DFT results

Within LAK on r2SCAN geometries, a Ga atom (bonded to 4 O; 2.50 Å from the defect) at interstitial H (charge -1; as a hydroxyl; nearest metals Ga at 2.5 Å, In at 2.7 Å, In at 2.9 Å, In at 2.9 Å and Zn at 3.0 Å) in amorphous InGaZnO4 (remark: such values missed their lab check; a learned potential made the glass; it may ionize in a larger cell; metals trap two of the electrons, and in HSE06 such forms are almost never as stable as charge +1; includes a lasting rearrangement of the glass) is found to have a ⁷¹Ga quadrupole coupling constant (C_Q) of -23.2 MHz.